rev-vdW-DF2 run on surface reaction AlH(CH3)_ads → Al(CH3)_ads + H_ads on NiAl(110), Al/Ni termination finished: r(Al···H) of the scissile bond in the transition structure = 2.51 angstrom, magnitude of the imaginary vibrational wavenumber at the saddle point, slab kept rigid = 343 cm⁻¹, net QTAIM charge on the adsorbate in the transition state = 0.52 e, ZPE correction to Ea,fwd = -0.05 eV
rev-vdW-DF2 run on the reaction AlH(N(CH3)3)* → Al(N(CH3)3)* + H* on Ir(111) finished: r(Al···H) of the scissile bond in the transition structure = 2.83 angstrom, magnitude of the imaginary vibrational wavenumber at the saddle point, slab kept rigid = 295 cm⁻¹, net QTAIM charge on the adsorbate in the transition state = 1.89 e, ZPE correction to Ea,fwd = -0.06 eV